Calculated properties

crystal; symmetry; system; functional; result
zinc-blende GaAs; No. 216; complex of boron at the gallium position and a vacancy on the gallium sublattice (BGa–VGa), charge -1, spin 1, about Cs symmetry, nucleus: As with 1 B at 2.16 Å and 3 Ga at 2.49 Å, 3.56 Å from the atom with the most spin; HSE06 hybrid DFT; "eQV_zz/h at the ⁷⁵As nucleus 28.7 MHz; asymmetry of the EFG tensor 0.37; N↑ − N↓ in the atom's Voronoi cell 0.028 electrons; local s-channel spin population (PAW-sphere projection) 0.002 electrons; p-orbital spin population in the atom's PAW sphere 0.016 electrons"
wurtzite GaN; P63mc; As on N's site next to Mn on Ga's site, charge 0, spin 2, about C3v symmetry, nucleus: As with 3 Ga at 2.30 Å and 1 Mn at 2.31 Å, part of the defect, 2.31 Å from the atom with the most spin; r2SCAN on HSE06 geometries; "eQV_zz/h at the ⁷⁵As nucleus 96.5 MHz; N↑ − N↓ in the atom's Voronoi cell -0.151 electrons"